Computed values

With GGA-PBE, we obtain for CsAuCuCl3 (space group Ama2, no. 40) (uniaxial [100] strain of +1.6%, laterally clamped) an E_strained − E_unstrained of 0.342 meV per atom and a σ (uniaxial, tension positive) of 0.212 GPa.
Calculations on BaYCu2O5 (space group P4/mmm, no. 123) ((001) plane strained biaxially by -2.25%) with GGA-PBE (remark: doubtful) yield an E_strained − E_unstrained of 13.75 meV per atom.
With GGA-PBEsol, we obtain for zinc-blende beryllium selenide (space group F-43m, no. 216) (uniaxial [110] strain of +2%, laterally clamped) an E_strained − E_unstrained of 3.121 meV per atom and a σ (uniaxial, tension positive) of 3.003 GPa.
With SevenNet-0 (machine-learned potential), we obtain for Co3NiSi4 (space group R3, no. 146) (uniaxial [1-100] strain of +3%, laterally clamped) an E_strained − E_unstrained of 8.593 meV per atom and a σ (uniaxial, tension positive) of 7.992 GPa.
Calculations on InGaNAs (space group R3m, no. 160) (uniaxial [0001] strain of +2%, laterally clamped) with SevenNet-l3i5 (machine-learned potential) yield an E_strained − E_unstrained of 3.172 meV per atom and a σ (uniaxial, tension positive) of 2.524 GPa.
Calculations on a sheet of Mg2H2O3 (+1.5% biaxial strain in its plane) with GGA-PBEsol yield an E_strained − E_unstrained of 2.562 meV per atom and a mean normal membrane stress (tension positive) of 2.686 N/m.
Calculations on silicon(IV) oxide (space group P1, no. 1) ((001) plane strained biaxially by -2.4%) with PET-MAD-S 1.6 (machine-learned potential) yield an E_strained − E_unstrained of 5.064 meV per atom and an average in-plane normal stress (+ tensile, − compressive) of -1.748 GPa.
Calculations on ordered In0.75Ga0.25N (space group Cm, no. 8) (+2.4% biaxial (001) strain at constant perpendicular cell length) with CHGNet 0.3.0 (machine-learned potential) yield an E_strained − E_unstrained of 11.92 meV per atom and an average in-plane normal stress (+ tensile, − compressive) of 5.082 GPa.
Calculations on ordered Ge0.25Si0.75 (space group P3m1, no. 156) ((0001) plane strained biaxially by -1.2%) with PET-OMat-S (machine-learned potential) yield an E_strained − E_unstrained of 3.843 meV per atom and an average in-plane normal stress (+ tensile, − compressive) of -2.500 GPa.
With EAM (force field), we obtain for WMoCo6 (space group P-6m2) (+1.8% shear strain between [1-100] and [0001]) an E_strained − E_unstrained of 0.223 meV per atom and a shear component of the stress tensor of 0.369 GPa.
With LDA, we obtain for GaAl5P3Sb3 (space group Cm, no. 8) (uniaxial [010] strain of +2%, laterally clamped) an E_strained − E_unstrained of 3.292 meV per atom and a σ (uniaxial, tension positive) of 2.236 GPa.
With PET-MAD-S 1.6 (machine-learned potential), we obtain for zinc-blende tin monocarbide (under uniaxial strain of +1.6% in the [110] direction) an E_strained − E_unstrained of 2.669 meV per atom and a σ (uniaxial, tension positive) of 3.322 GPa.
Calculations on KFeTe2 (space group C2/c, no. 15) (+3% biaxial (010) strain at constant perpendicular cell length) with HSE (remark: doubtful: it includes the strain energy of another functional's geometry) yield an E_strained − E_unstrained of -7.602 meV per atom.
With GGA-PBE, we obtain for ordered Hf0.75Zr0.25N (space group Cmmm, no. 65) (+2% biaxial (001) strain at constant perpendicular cell length) (remark: doubtful) an E_strained − E_unstrained of 17.18 meV per atom.
With CHGNet 0.3.0 (machine-learned potential), we obtain for ordered Sc0.5Ga0.25Al0.25N (space group Cm, no. 8) ((001) plane strained biaxially by -3%) an E_strained − E_unstrained of 16.64 meV per atom and an average in-plane normal stress (+ tensile, − compressive) of -8.874 GPa.
With PBE+D3(BJ), we obtain for rock-salt ZnO (space group Fm-3m) (-0.8% biaxial strain in the (001) plane) an E_strained − E_unstrained of 0.903 meV per atom and an average in-plane normal stress (+ tensile, − compressive) of -1.845 GPa.